## Fr2NaVCl6 (Fm-3m)
r2SCAN+U+rVV10 results
V NQR frequency ν_NQR (highest line): 1.97 MHz
EFG tensor eigenvalue Vzz for Cl: 9.97 ×10²¹ V/m²
asymmetry parameter of the electric field gradient at Cl: 0.20
Cl quadrupolar coupling constant CQ (absolute value): 19.7 MHz
Cl NQR frequency ν_NQR (highest line): 9.92 MHz

## Ba2MgSbO6 (No. 225)
r2SCAN results
O NQR frequency ν_NQR (highest line): 1.10 MHz

## Rb2LiSbCl6 (No. 225)
r2SCAN+rVV10 results
Cl NQR frequency ν_NQR (highest line): 10.3 MHz

## Sr2NiPtZn6 (No. 225)
r2SCAN results
Zn NQR frequency ν_NQR (highest line): 11.6 MHz